DFT results

- ScSbS3 (space group No. 62): MPB, on r²SCAN with the gap of HSE06 least pitch of two waveguides at 1310 nm 1125 nm
- ScIrS3 (space group Pnma): MPB, on r²SCAN with the gap of HSE06 least pitch of two waveguides at 1310 nm 809 nm